AgCu5 (Amm2), (010) surface, 5.3 Å film by MACE-MPA-0 (machine-learned potential) → specific surface energy 1.21 J/m2
Ag₃AsS₄ (Pmn2₁, no. 31), (100) surface plane, 15.5 Å film by DFT (LDA) (remark: doubtful: it includes the strain energy of another functional's geometry) → specific surface energy 0.42 J/m2
La2ZnVO6 (R-3), (11-20) surface, 5.6 Å film by DFT-r2SCAN → specific surface energy 0.89 J/m2
Pt3Al (Pm-3m), (311) surface, 4.7 Å film by DFT-r2SCAN → specific surface energy 1.95 J/m2
La₂Co₂Ge₂N (C2/m, no. 12), (010) surface plane, 3.9 Å film by DFT-r2SCAN → specific surface energy 1.41 J/m2
MgLa2PtO6 (P21/c), (010) surface, 5.6 Å film by MACE-MPA-0 (machine-learned potential) → specific surface energy 1.22 J/m2
ordered Mg₀.₆Zn₀.₄ (Immm, no. 71), (100) surface plane, 4.4 Å film by HSE03 (remark: doubtful: it includes the strain energy of another functional's geometry) → specific surface energy 0.76 J/m2
Co₃Al₄ (R3̄m, no. 166), (0001) surface plane, 19.2 Å film by PET-OMat-S (machine-learned potential) → specific surface energy 1.55 J/m2